{"compound": "ordered Cd0.375Mg0.625S", "space_group": "P3m1", "method": "GGA-PBEsol", "E_f [eV atom⁻¹]": -1.11}
{"compound": "ZrWS4", "space_group": "P-3m1", "method": "PET-OMat-S (machine-learned potential)", "remark": "doubtful: it includes the strain energy of another functional's geometry", "E_f [eV atom⁻¹]": -1.00}
{"compound": "YMg4Ca", "space_group": "F-43m", "method": "GGA-PBEsol", "E_f [eV atom⁻¹]": -0.09}
{"compound": "Ca3AsNbO7", "space_group": "I4mm", "method": "PBE+D3(BJ)", "E_f [eV atom⁻¹]": -2.53}
{"compound": "BiRbTl2I6", "space_group": "Fm-3m", "method": "GGA-PBEsol", "E_f [eV atom⁻¹]": -0.70}
{"compound": "Ti2YLuO6", "space_group": "P4/mmm", "method": "GGA-PBE", "E_f [eV atom⁻¹]": -2.89}
{"compound": "NiPtSi2", "space_group": "P4mm", "method": "PET-OMat-S (machine-learned potential)", "E_f [eV atom⁻¹]": -0.48}
{"compound": "SnZrPb2O6", "space_group": "Amm2", "method": "GGA-PBE", "E_f [eV atom⁻¹]": -1.95}
{"compound": "LaPt3B", "space_group": "P6/mmm", "method": "PW91", "E_f [eV atom⁻¹]": -0.73}
{"compound": "TiNb2ZrSi4", "space_group": "Pmm2", "method": "GGA-PBEsol", "E_f [eV atom⁻¹]": -0.52}
{"compound": "NbTa2VO8", "space_group": "Imm2", "method": "r²SCAN", "remark": "doubtful: it includes the strain energy of another functional's geometry", "E_f [eV atom⁻¹]": -2.88}
{"compound": "PdCoMn2", "space_group": "P4/mmm", "method": "GGA-PBE", "E_f [eV atom⁻¹]": -0.09}